Formula, Symmetry, System, Theory, Remark, Total spin moment per cell [μ_B], Maximum site-projected spin moment [μ_B]
Ti2N2ClBr, R3m, "V_{Ti}^0 (site 2 of 2), 24-atom cell", PBE+D3(BJ), doubtful, 0.248, 0.033
MgGaAlO4, Imma, "V_{Ga}^0, 28-atom cell", r2SCAN, -, 3, 0.389